[r²SCAN] Pd2HgSn3 in R3m: ΔHf = -0.3 eV/atom
[PBE] RbTlO in C2/m: ΔHf = -0.9 eV/atom
[r²SCAN] Hg5Ga2Ge2Se11 in P1: ΔHf = -0.4 eV/atom
[r2SCAN+rVV10] Rb2(OH)Br in P2_1/m: ΔHf = -1.7 eV/atom
[HSEsol] BaZnGe2Se6 in P1: ΔHf = -0.9 eV/atom
[PBE] lanthanum dibromide in I4/mmm: ΔHf = -1.8 eV/atom
[r²SCAN] LiPtIn2 in Cmcm: ΔHf = -0.5 eV/atom
[r2SCAN+rVV10] Fr2CsAgAt4 in I-42m: ΔHf = -1.2 eV/atom